B1 Fe1 Ir1 (space group Fdd2) / r2SCAN / lattice constant a 8.594 Å / lattice constant b 9.989 Å / lattice constant c 6.525 Å / density 12.28 g/cm³ / mean distance to the nearest neighbour 2.117 Å / shortest distance between two atoms 2.080 Å